Simulation summary

Al(N(CH3)2)I2 adsorbed on Al-terminated θ-CuAl2(001) / detailed balance with unit sticking on rev-vdW-DF2 (remark: this method missed its lab check on binding energies) / log10 of the desorption rate constant in s⁻¹ (200 °C) -6.2 / log10 of the desorption rate constant in s⁻¹ (300 °C) -1.9 / log10 of the desorption rate constant in s⁻¹ (400 °C) 1.1
disilicon dinitride oxide (Si2N2O) (space group Cmc2_1), vacant Si site neighboring a vacant N site, charge +1, spin 1, about C1 symmetry, nucleus: Si with 1 O at 1.61 Å and 3 N at 1.70 to 1.95 Å, 6.61 Å from the atom with the most spin / DD-PBE0 on HSE06 geometries (remark: the isotropic part lacks core polarization) / isotropic ²⁹Si hyperfine coupling a -6.25 MHz / axial ²⁹Si hyperfine coupling b (A∥ = a + 2b) -1.22 MHz
cubic zinc monoselenide, substitutional Zr on the Zn site / DD-RSH-CAM / emission width at 300 K (hole capture at charge +1) 0.33 eV
Al(acac)I2 adsorbed on Al/Ir-terminated IrAl(110), acac: acetylacetonate / detailed balance with unit sticking on r2SCAN+rVV10//rev-vdW-DF2 (remark: the same calculation in rev-vdW-DF2 missed its lab check on binding energies; some starts fell apart, so it may be short-lived) / log10 of the desorption rate constant in s⁻¹ (200 °C) -9.6 / log10 of the desorption rate constant in s⁻¹ (300 °C) -4.4 / log10 of the desorption rate constant in s⁻¹ (400 °C) -0.7